Simulation summary

Within RPBE-D3//r2SCAN+rVV10, HF on an a-HfO2 slab with a surface density of 6.7 F per nm² (undissociated, 0.84 molecules/nm²) (remark: not checked against measurements; one small patch, and a learned potential made the glass; the surface is metastable, as it has a lower form; at best metastable, as a reacted form is lower in r2SCAN+rVV10; a bond of the surface opens) is found to have an adsorption energy, defined as E(adsorbate/surface) − E(surface) − E(free adsorbate) of -0.84 eV. disilazane adsorbed on α-cristobalite SiO2(101) with 4.9 single silanols per nm² (undissociated, 0.61 molecules/nm²) was studied in HSE06-D3//r2SCAN+rVV10 (remark: the same calculation in r2SCAN+rVV10 missed its lab check), where its adsorption energy, defined as E(adsorbate/surface) − E(surface) − E(free adsorbate) equals -0.70 eV. Within rev-vdW-DF2//r2SCAN+rVV10, adsorbed ZrI4 on hydroxylated alpha-Al2O3(0001), 15.3 bridging OH/nm² (undissociated, 0.73 molecules/nm²) (remark: not checked against measurements) is found to have an adsorption energy, defined as E(adsorbate/surface) − E(surface) − E(free adsorbate) of -2.55 eV. Within rev-vdW-DF2, Mo(N(CH3)2)4 adsorbed on Mo(110) precovered with 9.1 NH per nm² (1.75 nm² cell) (remark: this method missed its lab check on clean surfaces; the layer rearranges into a higher form than its reference, and a lower one may exist) is found to have an energy of adsorption (negative = exothermic) of -1.26 eV. Mo(CO)6 on bare NiSi(010), Miller indices referred to the Pnma cell with b as the short axis (undissociated, 0.89 molecules/nm²) was studied in vdW-DF2 (remark: not checked against measurements; the thin slab distorts; the surface is metastable, as it has a lower form; at best metastable, as a reacted form is lower in r2SCAN+rVV10; a bond of the surface opens), where its adsorption energy, defined as E(adsorbate/surface) − E(surface) − E(free adsorbate) equals 0.22 eV. HNEt2 adsorbed on Si(100)-(2×1), with one H on each dimer atom (undissociated, 0.85 molecules/nm²) was studied in r2SCAN+rVV10 (remark: not checked against measurements), where its adsorption energy, defined as E(adsorbate/surface) − E(surface) − E(free adsorbate) equals -0.35 eV. Within rev-vdW-DF2//r2SCAN+rVV10, GaMe3 adsorbed on fluorinated anatase TiO2(101), with 5.2 terminal F and 5.2 bridging F per nm² (undissociated, 0.86 molecules/nm²) (remark: not checked against measurements; the gap nearly closes, so it's sensitive to the cell and method) is found to have an adsorption energy, defined as E(adsorbate/surface) − E(surface) − E(free adsorbate) of -0.43 eV. cyclic CH(CH2CH3)CH2CH2CH2CH2 adsorbed on the Ru(0001) surface was studied in optB88-vdW//rev-vdW-DF2 (remark: the same calculation in rev-vdW-DF2 missed its lab check), where its energy of adsorption (negative = exothermic) equals -0.95 eV and its ΔE_form (ref. CH4(g) and H2(g)) equals 3.70 eV.